monoclinic GaBr in C2/m, at the lattice parameters of GaCl | LDA (remark: doubtful: differences from other cells or methods may come from unequal k-meshes, smearings or other settings; without LO-TO splitting) | top zone-centre optical mode 339 cm-1
trigonal HfSSe in P3m1, at 8 GPa | evGW0@r2SCAN | theoretical band-gap energy 0.72 eV